{"compound": "BiCl3 in the solid state", "system": "molecular crystal, space group Pnma", "method": "rev-vdW-DF2", "remark": "this method missed its lab check on differences between like compounds; probably too high, as the crystal has no thermal expansion or disorder; the crystal's bond lengths may be wrong, to judge by measurements", "S_gas − S_solid at 298 K and 1 bar [J/(mol K)]": 187}
{"compound": "wurtzite GaN doped with 16.7% La on the cation sites", "system": "(0001)-oriented film at +1% biaxial strain, single Ga40La8N48 special quasirandom structure", "method": "r2SCAN+rVV10", "crystal density [g/cm3]": 6.164, "effective polar phonon frequency normal to the c axis [cm⁻¹]": 449, "effective polar phonon frequency for E ∥ c [cm⁻¹]": 419}
{"compound": "aqueous-phase H2O2 oxidation of the Ge-H bond in the Ge(GeH3)2(OH)-H cluster model of Ge", "system": "concerted oxidation with 3 additional explicit waters, etchant concentration 1 mol L⁻¹", "method": "r2SCAN-D4/SMD//B3LYP-D4", "remark": "this method missed its lab check", "G_rel of the reactant complex (RC) at 25 °C, with the infinitely separated reactants set to zero [kJ/mol]": 15.2, "Gibbs energy of the transition state relative to the separated reactants (Ge-O forms, H-O forms, Ge-H breaks, O-O breaks and H transfer, 25 °C) [kJ/mol]": 78.8, "ΔG_PC relative to isolated reactants (T = 25 °C) [kJ/mol]": -369.1}
{"compound": "MoCp2 adsorbed on Si-terminated tetragonal MoSi2(112)", "method": "rev-vdW-DF2", "minimum bond length from adsorbed-species molybdenum to surface silicon [Å]": 2.45, "shortest adsorbate-surface Mo-Mo bond length [Å]": 3.21, "minimum bond length from adsorbed-species carbon to surface silicon [Å]": 2.06, "maximum Mo–C bond distance in the adsorbate [Å]": 2.56, "d_max(C-C) within the adsorbate [Å]": 1.48}
{"compound": "gas-phase reaction SiH3(OSiH3) → SiH2(OSiH3) + H", "method": "a collision-limit estimate on ωB97M(2)//PBE0-D3(BJ)", "remark": "not checked against measurements", "log₁₀ of the upper-bound high-pressure-limit rate coefficient in s⁻¹ at 200 °C": -25.7, "log₁₀ of the upper-bound high-pressure-limit rate coefficient in s⁻¹ at 300 °C": -18.2, "log₁₀ of the upper-bound high-pressure-limit rate coefficient in s⁻¹ at 400 °C": -12.9}
{"compound": "wurtzite beryllium monoxide", "system": "B-on-Be substitution, net charge +1 per defect, number density 1 x 10^20/cm^3, scattering by free charge carriers excluded", "method": "HSE06 (partly with r2SCAN force constants) + T-matrix and Boltzmann transport", "remark": "the same calculation in r2SCAN missed its lab check on dopants that give free carriers", "average defect scattering rate of 3 THz phonons from mass contrast alone [ns⁻¹]": 0.0019, "average defect scattering rate of 4 THz phonons from mass contrast alone [ns⁻¹]": 0.0060, "average defect scattering rate of 6 THz phonons from mass contrast alone [ns⁻¹]": 0.034, "average defect scattering rate of 8 THz phonons from mass contrast alone [ns⁻¹]": 0.13, "average defect scattering rate of 12 THz phonons from mass contrast alone [ns⁻¹]": 1.1, "average defect scattering rate of 16 THz phonons from mass contrast alone [ns⁻¹]": 1.1}
{"compound": "Cu (bulk)", "space_group": "Fm-3m", "system": "etch reaction Cu(s) + Hacac(g) → Cu(acac)(g) + 0.5 H2(g)", "method": "rev-vdW-DF2//r2SCAN+rVV10", "remark": "only r2SCAN+rVV10 has a lab check's verdict", "overall energy of reaction per atom etched [eV]": 2.24}
{"compound": "dissociative (e,2e) reaction of gas-phase SnH(OH)3 leading to neutral Sn(OH)3 and the H⁺ ion", "method": "ωB97M-V//ωB97X-D3(BJ)", "remark": "not checked against measurements", "thermochemical reaction threshold ΔE(0 K) [eV]": 16.49}
{"compound": "amorphous HfO2 film surface with an areal OH density of 6.7/nm²", "system": "reaction Ru(tmm)(CO)3 → Ru(tmm)(CO)2* + CO (Ru(tmm)(CO)3 = tricarbonyl(trimethylenemethane)ruthenium) at a full inhibitor layer of (dimethylamino)trimethylsilane (bound by SiMe3(NMe2) + H* → SiC3H9* + C2H7N; 2.5 per nm²), less one molecule per cell,, 1.19 nm² supercell", "method": "optB88-vdW//r2SCAN+rVV10", "remark": "not checked against measurements; an unconfirmed saddle; one patch of a glass that a learned potential made; the top may be a constrained point on the way into the layer", "TS energy relative to separated reactants [eV]": 0.95, "barrier height measured from the adsorbed state [eV]": 1.91, "ΔE_TS = E_TS(with inhibitor) − E_TS(without inhibitor), best site on each surface [eV]": 0.37}
{"compound": "clean molybdenum (110) surface", "system": "reaction [CH3O3S]* + MoO2Cl2 → Cl* + [CH3O3S]MoO2Cl* at a full inhibitor layer of methanesulfonic acid (bound by MeSO3H → CH3SO3* + ½ H2; 5.9 per nm²), supercell area 1.54 nm², p_gas = 10 Pa", "method": "transition-state theory on rev-vdW-DF2//r2SCAN+rVV10", "remark": "not checked against measurements; the top may be a constrained point on the way into the layer; with estimated vibrations", "base-10 logarithm of the unimolecular rate constant from the adsorbed state in s⁻¹ at 400 °C": -1.8}
{"compound": "CsRh2As2", "space_group": "I4/mmm, #139", "system": "r2SCAN-relaxed structure", "method": "r2SCAN + Boltzmann transport with a constant mean free path", "remark": "this method missed its lab check; so anisotropic that a polycrystal's value can lie far from the mean", "ordinary Hall coefficient R_0 at 295 K in a weak field parallel to a (negative for electron-like carriers) [×10⁻¹⁰ m³/C]": -8.27, "ordinary weak-field Hall coefficient at 295 K with the field along the c axis (negative for electron-like carriers) [×10⁻¹⁰ m³/C]": -9.02, "low-field ordinary Hall constant at 295 K, averaged over field directions (positive if hole-like) [×10⁻¹⁰ m³/C]": -8.52}
{"compound": "hexagonal gallium mononitride", "system": "nitrogen–gallium divacancy (v_N–v_Ga), overall spin moment 1 μB when the defect charge is -1, 0 μB when it is -2", "method": "HISS", "remark": "from an extrapolated curve; such barriers missed their lab check, and real ones can be far lower", "classical hole capture barrier at charge -2 from the configuration coordinate diagram [eV]": 1.00}
{"compound": "[Ta(C2O4)(OH)3(H2O)](aq) + C2H2O4(aq) = [TaO(C2HO4)(C2O4)(H2O)2](aq) + H2O", "system": "ligand, in any protonation state: oxalate", "method": "ωB97M-V/SMD//B3LYP-D4 with no outer waters", "remark": "not checked against measurements, and ωB97M-V/SMD's mean absolute error on binding constants is 8.1 log units", "log_10 K (25 °C)": -3.0, "standard Gibbs energy of reaction (Δ_rG°) at 25 °C [kJ/mol]": 17.1}
{"compound": "β-Si3N4(0001) with 6.0 Si-H and 6.0 NH per nm²", "system": "band of the bend of SiH bonded to three N (the lower in wavenumber of 2 such; 15 modes per cell), cell area 1.5 nm²", "method": "DFT-PBEsol", "remark": "not checked against measurements", "I_IR per cell (E ⊥ surface) [km/mol]": 57}
{"compound": "a free-standing (100) film of 4 cation layers cut from rock salt (Fm-3m) MgO", "system": "bare", "method": "r2SCAN+rVV10", "remark": "not checked against measurements; the k-mesh can miss a band edge", "electron affinity measured from the bulk E_C to the mean of the two surface vacuum levels [eV]": -0.29}
{"compound": "tantalum(III) nitride", "space_group": "P-6m2, #187", "system": "WC-type, equibiaxial tensile strain in the (0001) plane, relaxed along the plane normal", "method": "DFT (r2SCAN)", "remark": "past the first instability in r2SCAN", "min. phonon freq. (16% biaxial strain, small-supercell q-points, excl. Γ acoustic modes, imaginary if < 0) [THz]": -1.39}
{"compound": "clean ruthenium (0001) surface", "system": "reaction Ti(NMe2)4 → C8H23N4Ti* + H* (by C-H scission; Ti(NMe2)4 = tetrakis(dimethylamido)titanium) at a full inhibitor layer of acetic acid (bound by AcOH → C2H3O2* + ½ H2; 7.6 per nm²), 1.57 nm² supercell", "method": "optB88-vdW//r2SCAN+rVV10", "remark": "not checked against measurements; from a constrained structure, not a true saddle; the inhibitors move aside, over an unknown barrier", "TS energy relative to separated reactants [eV]": 3.62, "barrier height measured from the adsorbed state [eV]": 4.38, "ΔE_TS = E_TS(with inhibitor) − E_TS(without inhibitor), best site on each surface [eV]": 6.15}
{"compound": "defect complex of an oxygen vacancy and an added fluorine atom near the a-SiO2/a-InGaZnO4 heterointerface (model 2)", "system": "distance from interface 1 into the amorphous InGaZnO4: 0.5 Å", "method": "hybrid DFT (HSE06)", "remark": "one site in one model; includes a wider rearrangement of the stack; not checked against measurements", "binding energy of F relative to a free F atom (positive if bound), charge state +1 before and after binding [eV]": 6.20}
{"compound": "ferroelectric lithium metatantalate", "space_group": "R3c, #161", "system": "Ge-on-Li substitution, under the most favourable growth conditions for the dopant, Δμ_Ge = 0 eV and Δμ_Li = -2.5 eV relative to the elemental phases", "method": "r2SCAN with HSE06 band edges", "remark": "not checked against measurements", "energy of formation for net charge +3 with the electron chemical potential at the VBM [eV]": -9.61, "energy of formation for net charge +2 with the electron chemical potential at the VBM [eV]": -5.02, "energy of formation for net charge +1 with the electron chemical potential at the VBM [eV]": -1.67, "defect formation energy at mid-gap [eV]": -1.45}
{"compound": "Ge-terminated Si(001)-(2×1), clean apart from the reaction site, with Ge as the top atomic layer", "system": "reaction GeH2* → GeH* + H* (decomposition of an adsorbed fragment; the group's H moves to a surface Ge atom that is two bonds from its site) bridging the two atoms of one dimer (Ge and Ge), 2.36 nm² surface cell", "method": "r2SCAN+rVV10", "remark": "this method missed its lab check on barriers; a lower path may exist; a state with two lone dangling bonds may have a lower, spin-polarized form", "activation energy [eV]": 1.04, "E_a,rev [eV]": 1.12}
{"compound": "gaseous Zr(OMe)4(py)", "system": "py: pyridine", "method": "PBE0-D3(BJ)", "shortest center-to-ligand Zr-O distance [Å]": 1.934, "longest Zr–O distance from central atom to ligand [Å]": 1.979, "Zr-N bond length (central atom to ligand) [Å]": 2.492, "central Zr atomic charge from intrinsic atomic orbitals [e]": 1.59, "QTAIM charge on the central Zr [e]": 2.66}
{"compound": "silicon carbodiimide nitride", "space_group": "Aea2, #41", "system": "Ge-on-C substitution", "method": "hybrid DFT (HSE06)", "remark": "this charge state isn't settled", "closest germanium–nitrogen distance, charge state -2 [Å]": 1.79, "Ge dopant offset from the lattice site at q = -2 [Å]": 1.31, "closest germanium–nitrogen distance, charge state -4 [Å]": 1.79, "Ge dopant offset from the lattice site at q = -4 [Å]": 1.39}
{"compound": "amorphous InGaZnO4 (cooled at 3 K/ps)", "system": "O atom (bonded to 1 In, 1 Ga and 2 Zn; 3.71 Å from the defect) at interstitial H (charge +1; as a hydroxyl; nearest metals Ga at 2.3 Å, Ga at 2.6 Å, In at 2.8 Å, In at 3.1 Å and In at 3.1 Å)", "method": "LAK on r2SCAN geometries", "remark": "such values missed their lab check; a learned potential made the glass", "¹⁷O quadrupolar coupling constant C_Q [MHz]": 4.66}
{"compound": "Si(100)-(2×1), with one H on each dimer atom", "system": "etch step (*Ge)(*Si)(*SiH)SiF + HF(g) → (*Si)(*SiH)SiF2 + *GeH (HF breaking the Si-Ge back bond; Ge in place of one of the site's Si neighbours), 1.18 nm² cell", "method": "transition-state theory on ωB97M-V//r2SCAN+rVV10", "remark": "r2SCAN+rVV10 missed its lab check on barriers", "log10(rate/s⁻¹) per free site, from the gas at 1 Torr and 25 °C": -18.1, "log10(rate/s⁻¹) per free site, from the gas at 1 Torr and 250 °C": -9.1, "log10(rate/s⁻¹) per free site, from the gas at 1 Torr and 600 °C": -4.1, "log10 of the surface reaction rate constant in s⁻¹ at 25 °C, from the adsorbed state": -14.1, "log10 of the surface reaction rate constant in s⁻¹ at 250 °C, from the adsorbed state": -2.8, "log10 of the surface reaction rate constant in s⁻¹ at 600 °C, from the adsorbed state": 3.2}
{"compound": "Ni atom dissolved interstitially in amorphous Si3N4", "system": "averaged over the lowest-energy site in each cell", "method": "PBEsol on r2SCAN geometries", "remark": "not checked against measurements; a learned potential made the glass; the guest binds to a flaw of the glass in some cells; charge or spin leaves the guest in some cells; this method may prefer other sites", "(0/-) charge transition level above the VBM [eV]": 1.96}
{"compound": "a-InGaZnO (In:Ga:Zn = 1:1:2)", "system": "In atom (neighbours O at 2.09, 2.09, 2.28 and 2.34 Å; nearest metal Zn at 3.00 Å; 1.6 Å from the defect) with the most spin in its sphere at an O vacancy holding one H (charge 0; as H on metal; the missing O was bonded to 1 In and 2 Zn; nearest metals In at 1.6 Å, Zn at 2.2 Å, Zn at 2.4 Å, Zn at 3.1 Å and Ga at 3.4 Å)", "method": "DFT (r2SCAN)", "remark": "a learned potential made the glass; it may ionize in a larger cell; this form is never the stable one in HSE06", "s-channel spin population in the atom's projector augmented-wave sphere [electrons]": 0.105, "p-orbital spin population in the atom's PAW sphere [electrons]": 0.066, "l = 2 spin population in the atom's PAW augmentation sphere [electrons]": 0.009}
{"compound": "the gas-phase dissociative electron attachment e⁻ + CoH2 → CoH⁻ + H", "method": "B2GP-PLYP-D3(BJ)//ωB97X-D3(BJ)", "remark": "not checked against measurements; a ground state's spin is unsure", "thermochemical reaction threshold ΔE(0 K) [eV]": 2.16}
{"compound": "cubic diamond (carbon)", "system": "Li at an interstitial site, net charge -1 e", "method": "DFT (r2SCAN)", "interatomic distance r between Li and its 6th–7th closest C atoms [Å]": 1.83, "radial spring constant between lithium and the 6th to 7th closest carbon atoms [eV/Å²]": 7.1, "interatomic distance r between Li and its 8th–9th closest C atoms [Å]": 1.89, "radial spring constant between lithium and the 8th to 9th closest carbon atoms [eV/Å²]": 5.1}
{"compound": "N dangling bond bonded to two Si and one Ga, close to the interface of Si3N4 on polar GaN faces", "system": "1.5 Å into the amorphous Si3N4 from interface 1, the Ga face, (0001), of GaN against Si3N4, total charge 0, reaction: N-H + H′2 → N-H′ + HH′", "method": "hybrid DFT (HSE06)", "remark": "one path at one site in one model; not checked against measurements", "ΔE‡ (forward) [eV]": 1.47, "E_a,rev [eV]": 1.47, "ΔE = E_final − E_initial [eV]": 0.00}
{"compound": "a shorted capacitor of polar (Pca21) ZrO2 (111) between N-ended VN(111) electrodes", "system": "6 cation planes thick, rock-salt VN strained to fit the film, abrupt single-domain model, polarization counted from cubic fluorite", "method": "LDA on r2SCAN+rVV10 geometries", "remark": "the same calculation in HSE06 missed its lab check; the electrode is strained by up to 6.5%; an electrode reconstructed", "electron Schottky barrier height with polarization pointing away from the interface [eV]": 0.90, "electron barrier height for polarization directed toward the interface [eV]": 1.22, "hole Schottky barrier height with polarization pointing away from the interface [eV]": 2.90, "hole injection barrier at the electrode to which the polarization points [eV]": 2.58}
{"compound": "interstitial Co in 42% H a-SiC:H", "system": "Fermi energy at midgap", "method": "r2SCAN+rVV10 on r2SCAN geometries", "remark": "not checked against measurements; the glass is a bond-switching model", "charge state with the lowest formation energy [e]": 0.00}
{"compound": "gas-phase dissociation SnCl3(OMe) → SnCl3 + OCH3", "method": "PBE0-D3(BJ)//ωB97X-D3(BJ)", "remark": "not checked against measurements", "0 K bond dissociation energy [eV]": 2.82}